| Crystal | Symmetry | Case | Functional | Result |
|---|---|---|---|---|
| K2WO4 | C2/m | 9 GPa | r2SCANh | calculated smallest direct gap 5.996 eV |
| NbIr6Ge6 | P6/mmm | - | PBE | density of states within about 0.4 eV of the Fermi level 0.416 states/eV per atom |